Simulation summary

AlP0.125As0.875/Ga0.9375Al0.0625As interface, pseudomorphic on GaAs(001) by HSE06 + SOC -> conduction band offset ΔE_c (positive if lower in AlP0.125As0.875) 0.000 eV, valence band offset ΔE_v (positive if lower in Ga0.9375Al0.0625As) -0.600 eV, theoretical bandgap of AlP0.125As0.875 1.974 eV, theoretical bandgap of Ga0.9375Al0.0625As 1.373 eV
CrSb(10-11) grown on RbMnF3(100) by r2SCAN+rVV10 -> shortest interatomic distance across the interface 2.00 angstrom, interface dipole Δ -0.28 eV
ZnO/Mg0.1875Zn0.8125O on ZnO(0001) by HSE06 + SOC -> conduction band offset ΔE_c (positive if lower in ZnO) 0.244 eV, theoretical bandgap of ZnO 2.472 eV, theoretical bandgap of Mg0.1875Zn0.8125O 2.857 eV
NiSb(0001)/HfSiO4(100) interface by r2SCAN+rVV10 with HSE06 band edges (remark: this method failed a lab check: a barrier's change between two metals on one substrate) -> Φ_Bn 2.39 eV, Φ_Bp 4.90 eV
Sn0.8Ta0.2O2.1/GaN interface by r2SCAN meta-GGA (remark: a learned potential made the glass) -> dielectric layer mass density 6.277 g cm⁻³, gate dielectric optical permittivity ε_opt 3.872
Sn0.125Si0.875/Ge0.8125Si0.1875 interface, pseudomorphic on Ge(001) by HSE06 + SOC -> theoretical bandgap of Ge0.8125Si0.1875 0.824 eV
Ag3PS4(010) grown on Cd2GeAs4(100) by r2SCAN+rVV10 -> work of separation W_sep 0.58 J/m², shortest interatomic distance across the interface 2.54 angstrom, interface dipole Δ 0.32 eV
I4/mmm TiAl3(112) on R-3c RhF3(01-12) by r2SCAN+rVV10 -> shortest interatomic distance across the interface 1.84 angstrom, interface dipole Δ -3.29 eV
Pt3Ge(101) grown on BaSnO3(100) by r2SCAN+rVV10 -> shortest interatomic distance across the interface 1.87 angstrom, interface dipole Δ 0.82 eV
Ni(001) bonded to Si-terminated La2SiO5(010) (X1 oxyorthosilicate type) by r2SCAN+rVV10 (remark: this method failed a lab check: a work of adhesion's change between two substrates) -> work of separation W_sep 1.21 J/m², W_ad (capped at 2γ_metal) 1.21 J/m², wetting angle θ 126 deg
PtSi/Si(111), with C segregated at the interface by r2SCAN with HSE06 band edges (remark: this method failed its lab check) -> Φ_Bn 0.76 eV, Φ_Bp 0.36 eV
ZrB2(10-11) grown on MgO(100) by r2SCAN+rVV10 -> shortest interatomic distance across the interface 2.37 angstrom, interface dipole Δ 1.56 eV